1. cubic Sr₂ZrAlO₆ (Fm3̄m, No. 225), Hf substitutional on Zr, 1 in 4: HSE N(E) within ~0.4 eV of EF 0.367 states/eV per atom
2. SrAgCuSi2 (I-4m2): r²SCAN+SOC N(E) within ~0.4 eV of EF 0.308 states/eV per atom
3. orthorhombic Mg₂PtPd₃ (Cmmm, No. 65): GGA-PBEsol N(E) within ~0.4 eV of EF 0.511 states/eV per atom
4. monoclinic Ag₇Cu₂ (C2/m, No. 12), neutral B at an interstitial site, 36-atom cell: DFT-LDA N(E) within ~0.4 eV of EF 0.268 states/eV per atom
5. MoPd9Ag2 (P4/mmm), neutral Pd vacancy (site 2 of 4), 24-atom cell: r²SCAN N(E) within ~0.4 eV of EF 0.870 states/eV per atom
6. orthorhombic Mg₂Pd₁₀AlGa₃ (Amm2, No. 38): GGA-PBEsol N(E) within ~0.4 eV of EF 0.353 states/eV per atom, enthalpy of mixing ΔH_mix from the I4/mmm end members MgPd₅Al₂ and MgPd₅Ga₂ -0.732 meV/atom
7. monoclinic TaMo₃Se₈ (Pm, No. 6), As substitutional on Se (site 7 of 8), 12.5% As: HSE06+D3(BJ) (remark: doubtful: the average over energy may be far from the value at the Fermi level itself, and can even change the other way) N(E) within ~0.4 eV of EF 0.245 states/eV per atom
8. trigonal Ba₃CaRh₂O₉ (P3̄m1, No. 164), F substitutional on O (next to 1 Rh), 1 in 18: HSE (remark: doubtful: the cell isn't fully relaxed) N(E) within ~0.4 eV of EF 0.035 states/eV per atom, spin polarization P close to the Fermi level -92.29 %, total spin magnetic moment of the cell 7 μ_B, max. atomic spin moment ms 1.050 μ_B
9. trigonal Mo₂V₂S₃Te₅ (P3m1, No. 156), neutral vanadium antisite on the Te site (site 5 of 5), 36-atom cell: rVV10 N(E) within ~0.4 eV of EF 0.422 states/eV per atom, spin polarization P close to the Fermi level -5.52 %, total spin magnetic moment of the cell 2.75 μ_B, max. atomic spin moment ms 0.886 μ_B
10. Fe3Ir8 (C2/m): GGA-PBEsol N(E) within ~0.4 eV of EF 1.058 states/eV per atom, spin polarization P close to the Fermi level 1.11 %, GH 185.3 GPa, Hill Young's modulus EH 460.7 GPa, max. atomic spin moment ms 2.342 μ_B, ν (Hill average) 0.243
11. Ca2Au4AgAl3 (P-4m2), neutral O interstitial, 30-atom cell: GGA-PBEsol N(E) within ~0.4 eV of EF 0.398 states/eV per atom
12. tetragonal GeP: GGA-PBEsol N(E) within ~0.4 eV of EF 0.254 states/eV per atom